| Compound | Space group | Theory | Remark | Net magnetic moment [μB/atom] |
|---|---|---|---|---|
| Ac3 N1 S3 | C2/m, monoclinic | DFT-r2SCAN | - | 0.00 |
| ReIr3 intermetallic | P6_3/mmc, hexagonal | DFT-PBE | - | 0.00 |
| sodium iron platinum oxide Na3FePtO5 | C2/m, monoclinic | r2SCAN+U | the magnetic order is undecided | 0.50 |
| sodium cobalt titanium oxide Na2CoTiO4 | Pc, monoclinic | DFT-r2SCAN | - | 0.00 |
| cobalt boride CoB | P2_13, cubic | DFT-PBE | - | 0.00 |
| Ti4Nb13 intermetallic | I4/m, tetragonal | DFT-PBEsol | - | 0.00 |
| Ba11Gd4O17 | R-3m | DFT-r2SCAN | - | 0.00 |
| Bi1 Br1 Te1 | P6_3mc, hexagonal | r2SCAN+D4 | - | 0.00 |
| Rb2PaTaSe6 | P63mc | r2SCAN+rVV10 | - | 0.00 |
| cobalt iron selenide CoFe2Se4 | Pban, orthorhombic | DFT-r2SCAN | - | 0.43 |
| zirconium cobalt tin telluride Zr13Co14Sn7Te6 | R3, rhombohedral | DFT-r2SCAN | - | 0.00 |
| NaHg2O2Br | C2/c | r2SCAN+rVV10 | - | 0.00 |
| matlockite-type CaIF | P4/nmm | vdW-DF-cx | - | 0.00 |
| magnesium vanadium oxide MgV2O6 | I4_122, tetragonal | DFT-r2SCAN | - | 0.00 |
| (CH5N)(C2N2S3) | P1, triclinic | r2SCAN+D4 | - | 0.00 |
| sodium scandium titanium oxide NaSc2Ti2O4 | P-3m1, trigonal | DFT-r2SCAN | - | 0.00 |